Simulation summary

[PBEsol] CdSiSb₂, (110)-cut slab, ≈9-Å-thick layer with the outermost Sb substituted by Bi, indices in the ordered crystal's lattice basis: mean distance to the nearest neighbour = 2.633 Å, height between the outermost atoms = 8.048 Å, distance from a replaced site to the nearest atom of the rest of the film = 2.574 Å
[r2SCAN] BaAu₂AgGa (100) (I-4m2), 4.4 Å thick film: mean distance to the nearest neighbour = 2.724 Å, distance between the film's outermost nuclei = 4.161 Å, shortest distance between two atoms = 2.540 Å
[PBEsol] CrIrNi, (010) film, about 8 Å thick (on the ordered crystal's own axes), with Mn for the outermost Cr (remark: doubtful): mean distance to the nearest neighbour = 2.486 Å, height between the outermost atoms = 6.255 Å, distance from a replaced site to the nearest atom of the rest of the film = 2.516 Å
[r2SCAN] Mg₄GaSn₅ (110) (P4/mmm), 9.4 Å thick film: mean distance to the nearest neighbour = 3.096 Å, distance between the film's outermost nuclei = 7.096 Å, shortest distance between two atoms = 3.028 Å
[r2SCAN] Mn₃Co₄Ga (100) (I4/mmm), 9.9 Å thick film: mean distance to the nearest neighbour = 2.433 Å, distance between the film's outermost nuclei = 8.226 Å, shortest distance between two atoms = 2.398 Å
[r2SCAN] Sr3In2Sn2 (Immm), (100) surface, 11.4 Å film: mean distance to the nearest neighbour = 3.134 Å, distance between the film's outermost nuclei = 9.720 Å, shortest distance between two atoms = 2.735 Å
[PBEsol] Ba₅ZnIn₂, (010)-cut slab, ≈7-Å-thick layer with the outermost Ba substituted by La, indices in the ordered crystal's lattice basis: mean distance to the nearest neighbour = 3.268 Å, height between the outermost atoms = 5.354 Å, distance from a replaced site to the nearest atom of the rest of the film = 3.056 Å
[r2SCAN] Y₂RhAl₄Ge₂ (100) (I4/mmm), 8.3 Å thick film: mean distance to the nearest neighbour = 2.640 Å, distance between the film's outermost nuclei = 6.628 Å, shortest distance between two atoms = 2.406 Å
[r2SCAN] BaIn (Cmcm), (001) surface, 11.0 Å film: mean distance to the nearest neighbour = 3.351 Å, distance between the film's outermost nuclei = 9.995 Å, shortest distance between two atoms = 3.012 Å
[HSE06] ordered SrS₀.₂Se₀.₈ (100) (I4/mmm), 4.4 Å thick film: mean distance to the nearest neighbour = 2.905 Å, distance between the film's outermost nuclei = 2.515 Å, shortest distance between two atoms = 2.816 Å
[r2SCAN] La4YGa5 (P4/mmm), (101) surface, 14.4 Å film: mean distance to the nearest neighbour = 3.045 Å, distance between the film's outermost nuclei = 14.14 Å, shortest distance between two atoms = 2.683 Å
[HSE06] MgTe (010) (Pmmn), 7.0 Å thick film: mean distance to the nearest neighbour = 2.753 Å, distance between the film's outermost nuclei = 4.695 Å, shortest distance between two atoms = 2.730 Å